compound, space group, theory, remark, E_f [eV/atom], experimental value
Cu2InGaO4, C2/m, vdW-DF, doubtful: it includes the strain energy of another functional's geometry, -1.23, -
SrPI, I4mm, DFT-PBEsol, -, -0.77, -
hexagonal intermetallic WGa2, P63/mmc, DFT-PBEsol, -, 0.57, -
monoclinic SnC8Si, Cm, PET-OMat-S (machine-learned potential), -, 0.73, -
tetragonal barium titanium oxide, -, DFT-r2SCAN, -, -3.45, formation enthalpy = -394.8 kcal/mol
orthorhombic intermetallic ZrFePd, Imma, DFT-PBE, -, -0.34, -
Zn4VN4, P-43m, MACE-MPA-0 (machine-learned potential), -, -0.04, -
cubic beryllium nickel germanide Be6Ni7Ge2, Fd-3m, DFT-PBE, -, -0.37, -
RbAu3S2, C2/m, PET-MAD-S 1.6 (machine-learned potential), -, -0.41, -
trigonal indium aluminum nitride InAlN2, P3m1, PET-OMat-S (machine-learned potential), -, -0.59, -
CaZrP2, R-3m, BLYP, -, -1.39, -
hexagonal intermetallic TaNbCo3Ga, P-6m2, DFT-PBE, -, -0.27, -
monoclinic hafnium titanium nickel silicide Hf2TiNiSi4, Pm, DFT-PBEsol, doubtful: it includes the strain energy of another functional's geometry, -0.64, -
Sc2YAlO6, P-6m2, MACE-MPA-0 (machine-learned potential), -, -3.34, -
cubic sodium mercury hydride NaHgH3, Pm-3m, DFT-PBEsol, -, 0.08, -
Ba2TiZrO6, P4mm, DFT-r2SCAN, doubtful: it includes the strain energy of another functional's geometry, -3.52, -
rhombohedral indium gallium aluminum phosphide In2Ga2AlP5, R3m, DFT-PBE, -, -0.36, -
Li2IrReO6, R-3, DFT (LDA), doubtful: it includes the strain energy of another functional's geometry, -1.98, -
PtSnSe, P213, RPBE, doubtful: it includes the strain energy of another functional's geometry, -0.48, -
trigonal Li3Cu3PAs, P3m1, MACE-MPA-0 (machine-learned potential), -, -0.36, -
trigonal cadmium copper oxide CdCu2O3, P3m1, WC, doubtful: it includes the strain energy of another functional's geometry, -0.61, -
Cd3Ga2SiO8, Cm, DFT (LDA), -, -1.87, -
tetragonal PZT 50/50 (Pb2ZrTiO6), I4/m, DFT-r2SCAN, doubtful: it includes the strain energy of another functional's geometry, -2.65, -
Al4PAs2Sb, Pm, PET-MAD-S 1.6 (machine-learned potential), -, -0.51, -